A substitutional Cr impurity at the Mn site in tetragonal perovskite KMnF$_3$ (space group I4/mcm) (1 in 8) was studied in HSEsol, where its calculated E$_{LUMO}$ − E$_{HOMO}$ equals 3.280 eV, its total magnetization of the cell equals 1 μ_B and its maximum local spin moment equals 4.416 μ_B.
Na$_2$BaSiSe$_4$ (space group I$\bar{4}$2m) was studied in AM05, where its hole effective mass (harmonic mean over directions) equals 1.012 mₑ.
Within LDA, cubic SrTiO3 (space group Pm-3m) is found to have a bulk elastic modulus of 201 GPa. As measured, it has a bulk modulus of 172.03 GPa (perovskite, cubic, 298 K, isothermal, from single-crystal elastic constants, ultrasonic pulse).
PbCdSn$_2$Te$_4$ (space group P2/m) was studied in r²SCAN, where its calculated E$_{LUMO}$ − E$_{HOMO}$ equals 0.000 eV.